At the r2SCAN-D4//ωB97X-D3(BJ) level, the gas-phase dissociative electron attachment e⁻ + PtMe3(NH2) → PtMe3 + NH2⁻ (remark: not checked against measurements) shows a thermochemical threshold energy at 0 K of 1.93 eV. According to r2SCAN+rVV10, a gain peak (mostly the O-C stretch of CH3 bonded to O) in the infrared difference spectrum (after less before, reacting groups only, field normal to the surface, 20 cm-1 line width) of the step O-H* + SiPh(OMe)3 → O-SiPh(OMe)2* + MeOH on hydroxyl-terminated α-Al2O3(0001) (15.3 μ-OH/nm²) (supercell cross-section 1.4 nm²) (remark: not checked against measurements; the product may have lower forms) has an infrared intensity gained (per cell, as that of one line of the same height) of 67 km/mol.